First-principles data

r2SCAN+U run on KAg2FeV2O8 (P-3, No. 147) finished: mean Bader effective charge QB of K = 0.88 e, mean Bader effective charge QB of Ag = 0.70 e, mean Bader effective charge QB of Fe = 2.02 e, mean Bader effective charge QB of V = 2.25 e, mean Bader effective charge QB of O = -1.10 e
r²SCAN run on Mg5ZnIn8 (I-4, No. 82) finished: mean Bader effective charge QB of Mg = 1.40 e, mean Bader effective charge QB of Zn = -0.08 e, mean Bader effective charge QB of In = -0.87 e
r²SCAN run on Ti4GaAl5 (P4/m) finished: mean Bader effective charge QB of Ti = 0.85 e, mean Bader effective charge QB of Ga = -1.25 e, mean Bader effective charge QB of Al = -0.43 e
r²SCAN run on Na3PaF8 (I4/mmm, No. 139) finished: mean Bader effective charge QB of Na = 0.92 e, mean Bader effective charge QB of Pa = 3.28 e, mean Bader effective charge QB of F = -0.75 e
r2SCAN+rVV10 run on C13H14BrNO (P-1) finished: mean Bader effective charge QB of C = 0.12 e, mean Bader effective charge QB of H = 0.08 e, mean Bader effective charge QB of O = -1.23 e, mean Bader effective charge QB of N = -1.30 e, mean Bader effective charge QB of Br = -0.11 e
r2SCAN+rVV10 run on Cs3Ce2ScTe6 (C2/m) finished: mean Bader effective charge QB of Cs = 0.75 e, mean Bader effective charge QB of Ce = 1.71 e, mean Bader effective charge QB of Sc = 1.74 e, mean Bader effective charge QB of Te = -1.24 e
r²SCAN run on ZrNbNiP (P21/m, No. 11) finished: mean Bader effective charge QB of Zr = 1.52 e, mean Bader effective charge QB of Nb = 1.05 e, mean Bader effective charge QB of Ni = -1.13 e, mean Bader effective charge QB of P = -1.44 e
r2SCAN+rVV10 run on Cu3TaTe4 (P-43m) finished: mean Bader effective charge QB of Cu = 0.13 e, mean Bader effective charge QB of Ta = 1.38 e, mean Bader effective charge QB of Te = -0.44 e